Calculated properties

Calculations on monoclinic BiVO$_{4}$(010) covered by 4H SiC(11$\bar{2}$0) with r²SCAN+rVV10 with HSE06 band edges yield a valence band offset E$_{v}$(film) − E$_{v}$(substrate) of 1.32 eV and a conduction band offset E$_{c}$(film) − E$_{c}$(substrate) of 1.32 eV.